r2SCAN+rVV10 gives the reaction Hf-O + HCl → Hf-Cl + H-O of one molecule with one Hf-O bond in a-HfSiO4 (at one 2.16 Å bond picked as typical, with the attacked Hf bonded to 7 O, and the leaving O to 1 Si and 2 Hf at angles of 91° and 137° to the bond, at the transition state) (remark: a learned potential made the glass; the attacked bond doesn't fully break) a distance from the attacked Hf to the leaving O of 2.36 Å, a distance from the attacked Hf to the molecule's Cl of 2.86 Å, a distance from the molecule's Cl to the transferred H of 1.48 Å and a distance from the leaving O to the transferred H of 1.24 Å.